Simulation summary

Al$_7$GaTe$_4$Se$_4$ (R3m) was studied in LDA, where its computed bandgap equals 0.50 eV.